First-principles data

crystal & system & functional & result \\
\hline
the transition state of the gas-phase ligand exchange SiHCl3 + SiH3N(CH3)2 → SiCl3N(CH3)2 + SiH4 & singlet path & ωB97X-D3(BJ) & distance between the Si and H atoms of the bond being made 1.64 Å; MBO of the forming Si–H bond 0.53 \\
first transition state in the aqueous cleavage of the Si-H bond of Si(SiH3)2F-H (a cluster model of silicon) by water & 3 further explicit waters, in pure water, associative path; at this point: Si-O forms and 2 H transfers & B3LYP-D4/C-PCM & Si–H(leaving group) distance 1.484 Å; imaginary frequency (absolute value) 478 cm^-1; internuclear distance of the nascent Si–O bond 1.823 Å; angle of the bond being formed to the leaving-group bond 87 ° \\
gaseous SiHEt⁻ & doublet, anion of: ethylhydridosilicon & ωB97X-D3(BJ) & center-to-ligand Si-H separation 1.552 Å; center-to-ligand Si-C separation 1.964 Å; angle subtended at Si by C and H 94 ° \\
the first transition state in the aqueous oxidation of the Si-H bond of Si(SiH3)3-H (a cluster model of silicon) by H2O2 with F⁻ & 3 further explicit waters, etchant at 1 mol/L, its parts already together, multistep oxidation; at this point: Si-F forms & B3LYP-D4/C-PCM & Si–H(leaving group) distance 1.492 Å; imaginary frequency (absolute value) 102 cm^-1; internuclear distance of the nascent Si–F bond 2.181 Å; angle of the bond being formed to the leaving-group bond 81 ° \\
second transition state in the aqueous oxidation of the Si-H bond of SiHF2-H by H2O2 & 3 further explicit waters, etchant at 1 mol/L, multistep oxidation; at this point: Si-O forms, H-O forms, Si-H breaks, O-O breaks and H transfer & B3LYP-D4/C-PCM & Si–H(leaving group) distance 1.560 Å; imaginary frequency (absolute value) 555 cm^-1; internuclear distance of the nascent Si–O bond 2.876 Å; angle of the bond being formed to the leaving-group bond 97 ° \\
gas-phase reaction between SiH$_{3}$N(CH$_{3}$)$_{2}$ and atomic O yielding SiH$_{2}$N(CH$_{3}$)$_{2}$ and OH by abstraction & - & ωB97X-D3(BJ) & length of the first reactant's silicon–hydrogen bond undergoing reaction 1.49 Å; Si–H Mayer bond order in the first reactant (reacting bond) 0.95; Hirshfeld stockholder charge of the first reactant's silicon atom 0.34 e \\
first transition state in the aqueous cleavage of the Si-H bond of Si(OSiH3)3-H (a cluster model of silicon's native oxide) by water & 3 further explicit waters, in pure water, associative path; at this point: Si-O forms and 2 H transfers & B3LYP-D4/C-PCM & Si–H(leaving group) distance 1.483 Å; imaginary frequency (absolute value) 388 cm^-1; internuclear distance of the nascent Si–O bond 1.804 Å; angle of the bond being formed to the leaving-group bond 85 ° \\
ligand-exchange pathway from SiCl(CH$_{3}$)$_{3}$ + BH$_{3}$ to SiHCl(CH$_{3}$)$_{2}$ + BH$_{2}$CH$_{3}$ in the gas phase & - & ωB97X-D3(BJ) & new Si–H bond length in the first product 1.48 Å; Mayer bond order of the new Si-H bond in the first product 0.95; Hirshfeld charge q(Si) in the first product 0.37 e; interatomic distance R(B-C) of the newly created bond in the second product 1.56 Å; Mayer bond index for the B-C bond formed in the second product 1.16; Hirshfeld charge on B in the second product 0.18 e \\
gas-phase reaction Si(CH3)2(N(CH3)2)2 + SiH(OSiH3)3 → SiH(CH3)2(N(CH3)2) + Si(OSiH3)3(N(CH3)2) & second reactant: a molecular model of a hydride; surface modeled: silica & ωB97X-D3(BJ) & new Si–H bond length in the first product 1.49 Å; Mayer bond order of the new Si-H bond in the first product 0.94; Hirshfeld charge q(Si) in the first product 0.39 e; interatomic distance R(Si-N) of the newly created bond in the second product 1.69 Å; Mayer bond index for the Si-N bond formed in the second product 1.21; net charge on the second product's reaction-site silicon from Hirshfeld population analysis 0.57 e \\
second transition state in the aqueous cleavage of the Si-H bond of SiH(SiH3)2-H (a cluster model of silicon) by HF2⁻ & no further explicit waters, etchant at 1 mol/L, associative path; at this point: Si-H breaks and H transfer & B3LYP-D4/C-PCM & Si–H(leaving group) distance 2.030 Å; imaginary frequency (absolute value) 347 cm^-1 \\
ligand-exchange pathway from Si(OCH$_{3}$)$_{4}$ + BH$_{3}$ to SiH(OCH$_{3}$)$_{3}$ + BH$_{2}$OCH$_{3}$ in the gas phase & - & ωB97X-D3(BJ) & new Si–H bond length in the first product 1.48 Å; Mayer bond order of the new Si-H bond in the first product 0.97; Hirshfeld charge q(Si) in the first product 0.50 e; interatomic distance R(B-O) of the newly created bond in the second product 1.34 Å; Mayer bond index for the B-O bond formed in the second product 1.38; Hirshfeld charge on B in the second product 0.19 e \\
gaseous SiHMe⁻ & doublet, anion of: hydrido(methyl)silicon & ωB97X-D3(BJ) & center-to-ligand Si-H separation 1.550 Å; distance between the silicon and carbon atoms 1.967 Å; angle subtended at Si by C and H 95 ° \\
gaseous SiH(OEt)⁺ & doublet, cation of: ethoxohydridosilicon & ωB97X-D3(BJ) & center-to-ligand Si-H separation 1.502 Å; distance between the silicon and oxygen atoms 1.556 Å; angle subtended at Si by H and O 112 ° \\
first transition state in the aqueous cleavage of the Si-H bond of Si(GeH3)(SiH3)2-H (a cluster model of SiGe) by water & 3 further explicit waters, in pure water, associative path; at this point: Si-O forms and 2 H transfers & B3LYP-D4/C-PCM & Si–H(leaving group) distance 1.488 Å; imaginary frequency (absolute value) 511 cm^-1; internuclear distance of the nascent Si–O bond 1.827 Å; angle of the bond being formed to the leaving-group bond 95 ° \\
intermediate structure in the gas-phase conversion of Ru(CH$_{2}$CHCH$_{2}$)$_{2}$ and SiH$_{2}$Cl$_{2}$ into RuH(CH$_{2}$CHCH$_{2}$)$_{2}$(SiHCl$_{2}$) by oxidative addition & singlet, with both the old and the new bonds & ωB97X-D3(BJ) & length of the Si–H bond that is cleaved in the reaction 1.87 Å; Si-H MBO (bond broken on reaction) 0.32; Ru–Si distance (bond formed in the reaction) 2.27 Å; Ru-Si Mayer bond order (bond formed by the reaction) 0.90; Ru–H distance (bond formed in the reaction) 1.64 Å; Ru-H Mayer bond order (bond formed by the reaction) 0.61 \\
first transition state in the aqueous cleavage of the Si-H bond of SiH(GeH3)F-H (a cluster model of SiGe) by HF2⁻ & 3 further explicit waters, etchant at 1 mol/L, associative path; at this point: Si-F forms and H transfer & B3LYP-D4/C-PCM & Si–H(leaving group) distance 1.477 Å; imaginary frequency (absolute value) 78 cm^-1; internuclear distance of the nascent Si–F bond 2.255 Å; angle of the bond being formed to the leaving-group bond 78 ° \\